| Crystal | Space group | Case | Method | Result |
|---|---|---|---|---|
| NiAl2O4 | Fd-3m | - | vdW-DF2 | near-Fermi-level density of states (DOS, window half-width ≈ 0.4 eV) 0.465 states/eV per atom; spin polarization near the Fermi level -99.99 %; highest spin moment of any atom 1.608 μB |
| rock-salt InP | Fm-3m | Hf substituting for In, 6.25% Hf | r2SCAN | near-Fermi-level density of states (DOS, window half-width ≈ 0.4 eV) 0.398 states/eV per atom |
| AlB2-type titanium diboride | P6/mmm | Pt substitutional on Ti, 1/8 substitution | r2SCAN | near-Fermi-level density of states (DOS, window half-width ≈ 0.4 eV) 0.185 states/eV per atom |
| CoPtNi3Al3 | P4mm | - | HSE06 | near-Fermi-level density of states (DOS, window half-width ≈ 0.4 eV) 0.348 states/eV per atom |
| cubic strontium ferrate(IV) | - | neutral O monovacancy, 35-atom simulation cell | HSE06 | near-Fermi-level density of states (DOS, window half-width ≈ 0.4 eV) 0.048 states/eV per atom; spin polarization near the Fermi level 99.74 %; total spin magnetic moment of the cell 30 μB; highest spin moment of any atom 3.923 μB |
| BaSb2P | C2/m | - | PBEsol | near-Fermi-level density of states (DOS, window half-width ≈ 0.4 eV) 0.158 states/eV per atom |
| Ru2Al3 | I4/mmm | Pt substitutional on Al (next to 6 Al and 8 Ru), x_Pt = 6.67% | mBEEF | near-Fermi-level density of states (DOS, window half-width ≈ 0.4 eV) 0.229 states/eV per atom |
| Pt5NiAs | Pmmm | P substitutional on As, 1/4 substitution | HISS | near-Fermi-level density of states (DOS, window half-width ≈ 0.4 eV) 0.302 states/eV per atom; total spin magnetic moment of the cell 0.000 μB; highest spin moment of any atom 1.706 μB |
| Ag3Al | C2/c | neutral Ag monovacancy (next to 9 Ag and 3 Al), 32-atom simulation cell | PBEsol | near-Fermi-level density of states (DOS, window half-width ≈ 0.4 eV) 0.297 states/eV per atom |
| Pt2Sn3 | P63/mmc | Ge substitutional on Pt, x_Ge = 6.25% | PBEsol | near-Fermi-level density of states (DOS, window half-width ≈ 0.4 eV) 0.336 states/eV per atom |
| TiAl3-type Pd3In | I4/mmm | Cd substituting for In, 1 in 8 | r2SCAN+SOC | near-Fermi-level density of states (DOS, window half-width ≈ 0.4 eV) 0.516 states/eV per atom |
| Y2Sc2CSb2 | I4/mmm | neutral Y monovacancy, 35-atom simulation cell | PBEsol | near-Fermi-level density of states (DOS, window half-width ≈ 0.4 eV) 0.632 states/eV per atom |
| Sc2Rh5B2Ge | P4/mbm | Si substituting for Ge, 1 in 4 | optB88-vdW | near-Fermi-level density of states (DOS, window half-width ≈ 0.4 eV) 0.274 states/eV per atom |
| TiNbAu | P4/nmm | neutral Au-on-Nb antisite, 24-atom cell | HSE06 | near-Fermi-level density of states (DOS, window half-width ≈ 0.4 eV) 0.583 states/eV per atom |
| Hf6CoGa2 | P-62m | Mo substitutional on Hf (13-fold site), x_Mo = 16.7% | optB88-vdW | near-Fermi-level density of states (DOS, window half-width ≈ 0.4 eV) 0.944 states/eV per atom |
| CaMg8Cu4 | C2/m | neutral Cu monovacancy, 26-atom simulation cell | TM | near-Fermi-level density of states (DOS, window half-width ≈ 0.4 eV) 0.457 states/eV per atom |